compound	symmetry	system	functional	result
NaSrLaF6	No. 143	H_{i}⁰ defect, calculated in a cell of 27 atoms	DFT (PBEsol)	net spin moment of the cell 1 μB
Pd2Cu3	C2/m	-	hybrid DFT (HSE06)	density of states within about 0.4 eV of the Fermi level 0.217 states/eV per atom
Ti2VSi2	P4/mbm	(100) surface, 9.6 Å film	DFT (r2SCAN)	density of states within about 0.2 eV of the Fermi level 0.557 states/eV per atom; spin polarisation near the Fermi level -14.74 %; largest spin moment on one atom 1.981 μB
Sc4SeTe5	No. 12	P_{Se} defect, substitution level 1/4	hybrid DFT (HSE06)	density of states within about 0.4 eV of the Fermi level 0.170 states/eV per atom